Calculations on a sheet of TaPtSe5 in Cmcm (1 layer) with r2SCAN+D3(BJ) yield an energy of cleavage of 0.38 J/m^2.
With PET-OMat-S (machine-learned potential), we obtain for Sb substituting for Te in MgCd3Te4 in P-43m (1 in 16) a ΔE_sub of 1.42 eV.
Calculations on a thin film exposing the (100) face of BiAlO3 (roughly 8 angstroms thick, using the ordered phase's crystallographic axes, outermost bismuth atoms replaced by scandium) with r2SCAN yield an electron affinity of 3.04 eV.
Calculations on the neutral point defect V_{O} (next to 2 Ta) in Pb2FeTaO6 in No. 38 (cell size N_atoms = 30) with r2SCAN (remark: not the ground state) yield a net spin magnetization integrated over the cell of 13 μ_B and a highest spin moment of any atom of 3.788 μ_B.
With r2SCAN, we obtain for the neutral point defect Ti_{Ta} (8-fold site) in MgTiTa2O8 in No. 5 (24-atom cell, chemical potentials of the pure elements) a formation energy E_f of 2.68 eV.
Calculations on the neutral point defect V_{O} (next to 2 Co, 1 Fe and 1 Ni) in CoFeNiO4 in No. 74 (28-atom cell, chemical potentials of the pure elements) with PBEsol (remark: doubtful) yield a formation energy E_f of 3.53 eV.
With HSE06, we obtain for Sc8C3Se4O in No. 166 a N(E) within ~0.4 eV of EF of 0.241 states/eV per atom.
Calculations on the neutral point defect Ta_{Nb} (site 1 of 3) in ordered HfTa0.25Nb0.75N2 in No. 6 (32-atom cell, chemical potentials of the pure elements) with r2SCAN-L (remark: doubtful: it includes the strain energy of another functional's geometry) yield a formation energy E_f of 0.17 eV.
Calculations on CaZnO2 in No. 59 with r2SCAN+rVV10 (remark: doubtful: it includes the strain energy of another functional's geometry) yield an E_form of -2.42 eV atom⁻¹.
Calculations on the neutral point defect Sr_{Cs} (14-fold site) in ordered CsSrAs0.5Sb0.5 in No. 99 (cell size N_atoms = 24) with mBEEF (remark: doubtful) yield a net spin magnetization integrated over the cell of 0.926 μ_B.
Calculations on a (110) slab of Fe5CoPt4 in No. 47 (8.6 Å thick film) with vdW-DF2 yield a N(E) within ~0.2 eV of EF of 1.030 states/eV per atom, a spin polarization near EF of -49.10 % and a highest spin moment of any atom of 2.917 μ_B.
With MEAM (force field), we obtain for MnFe4Ni5 in No. 83 a shear modulus (VRH average) of 70.14 GPa, a VRH Young's modulus of 185.7 GPa, an elastic tensor component C11 of 250.8 GPa, an elastic tensor component C12 of 131.8 GPa, an elastic tensor component C13 of 134.2 GPa and an elastic tensor component C33 of 277.7 GPa.
With PET-OMat-S+D3(BJ) (machine-learned potential), we obtain for the neutral point defect V_{Tl} in TlGaO2 in No. 46 (32-atom cell, chemical potentials of the pure elements) a formation energy E_f of 1.38 eV.
With PBEsol, we obtain for the (0001) surface of Y2Pd6B in R-3m (13.9 Å film) a calculated electronic band gap of 0.00 eV.
Calculations on the (110) surface of ZrIrCuAl in F-43m (4.4 Å film) with r2SCAN yield a surface energy σ of 1.68 J/m^2.
With r2SCAN, we obtain for ordered Cd0.5Zn0.5Si0.5Ge0.5As2 in No. 82 an E_form of -0.21 eV atom⁻¹.
Calculations on the neutral point defect V_{C} (next to 3 Nb and 3 Ti) in Ti3Nb2Al2C3 in No. 166 (cell size N_atoms = 40) with PBEsol yield a N(E) within ~0.4 eV of EF of 0.420 states/eV per atom.
With HSE06, we obtain for Cl substituting for Te (next to 6 Bi) in SnGeBi2Te5 in R3m (1 in 20) (remark: doubtful: it includes the strain energy of another functional's geometry) a ΔE_sub of -0.18 eV.
With WC, we obtain for In3AlN4 in Pmm2 a calculated maximum bandgap in the neighbourhood of the Fermi energy of 0.342 eV and a calculated ε(lowest unoccupied) − ε(highest occupied) of 0.342 eV.
With PET-OMat-S (machine-learned potential), we obtain for CaCo2B2N in I4/mmm (remark: without LO-TO splitting) a top zone-centre optical mode of 1145 cm^-1.
With r2SCAN, we obtain for CsKO8BrCl in R3m a bulk modulus B of 18 GPa.
With r2SCAN+rVV10+SOC, we obtain for the point defect Zr_{Nb} in Hf2NbC3 in No. 164 (substitution level 1/4) a N(E) within ~0.4 eV of EF of 0.212 states/eV per atom.
Calculations on a (001) slab of Ba9Ga4 in No. 87 (8.4 Å thick film) with HISS yield a work function Φ of 2.41 eV.
With HSE06, we obtain for a (001) slab of Ag2CuIn4 in No. 12 (16.2 Å thick film) a N(E) within ~0.2 eV of EF of 0.383 states/eV per atom.